Calculated properties

[r²SCAN] monoclinic Mg3PdZn (C2/m), (110) surface plane, slab thickness = 8.7 Å: surface energy = 0.93 J/m2
[HISS] Gd2Pd4Si3Ge (Amm2): density of states within about 0.4 eV of the Fermi level = 0.348 states/eV per atom, spin polarisation near the Fermi level = -5.88 %, largest spin moment on one atom = 7.116 μB, energy of mixing from GdPd2Si2 and GdPd2Ge2 in the I4/mmm structure = -1.299 meV/atom
[GGA-PBEsol] tetragonal HoPd2Si2 (I4/mmm), (100) surface plane, slab thickness = 4.1 Å (remark: doubtful): density of states within about 0.2 eV of the Fermi level = 2.124 states/eV per atom, spin polarisation near the Fermi level = -65.43 %
[HISS] BaFe2Si2 (I4/mmm), (101) surface, 11.4 Å film: calculated band gap = 0.00 eV